Computed values

O vacancy with 2 N in place of 2 O beside it near the interface of orthorhombic Hf0.5Zr0.5O2(100) on amorphous Al2O3, z = 0.0 Å into amorphous Al2O3, with z = 0 at interface 1 by HSE06 (remark: one site in one model; this method missed its lab check) => Fermi contact coupling of 91Zr at the atom carrying the most spin, charge state -1 -104.9 MHz